Calculated properties

Formula, System, Method, Remark, "Core-level O 1s binding-energy shift (relative to its element's mean in the defect-free film, mean over 22 sites) [eV]", "Core-level O 1s binding-energy shift (relative to its element's mean in the defect-free film, lowest of 22 sites) [eV]", "Core-level O 1s binding-energy shift (relative to its element's mean in the defect-free film, highest of 22 sites) [eV]", "Core-level O 1s binding-energy shift (relative to its element's mean in the defect-free film, mean over the 3 sites where it's bonded to 1 In and 2 Ga) [eV]", "Core-level O 1s binding-energy shift (relative to its element's mean in the defect-free film, mean over the 3 sites where it's bonded to 1 In, 1 Ga and 1 Zn) [eV]"
amorphous InGaZnO4 (cooled at 270 K/ps), O atom (of those within 4 Å) whose 1s level changes most at an O vacancy holding one H (charge -1; with two electrons trapped on metals), r2SCAN ΔSCF, "not checked against measurements; a learned potential made the glass; without the cell's charged background, about 0.2 eV higher per unit of positive charge; most sites may ionize in a larger cell; some sites aren't minima in HSE06; most sites include a lasting rearrangement of the glass; most sites are probably less stable than at charge +1", -0.33, -1.50, 0.81, -0.06, -0.34